formula & space group & functional & result \\
\hline
NaSrPb$_{3}$B$_{3}$N$_{6}$ & R-3m & PET-OMAD-S (machine-learned potential) & θ$_{D}$ from elastic constants 395.9 K \\
BaAs$_{2}$P & C2/m & r²SCAN & CBM effective mass 0.42 m_e \\